With r2SCAN ΔSCF on r2SCAN+rVV10 geometries, we obtain for a surface W atom (bonded to 10 W, and to B of the adsorbate; level with the adsorbate-free surface's top heavy atom; one of 3 alike) beside reacted BCl3 (split into BCl (on W) and 2 × Cl (on W)) on W(110) (clean surface) (adsorbed at a surface density of 0.88 × 10¹⁴ per cm²) (remark: its lab check passed, but had no case like this; other products may be lower) a W 4f7/2 binding energy (referenced to the Fermi level, calibrated to one measured line) of 31.03 eV, a W 4f7/2 chemical shift referenced to the substrate's own W 4f7/2 line of -0.36 eV, an initial-state component of the W 4f7/2 binding energy shift with respect to the substrate line of -0.25 eV and a W 4f7/2 XPS shift due to final-state effects, measured from the substrate's own peak of -0.11 eV.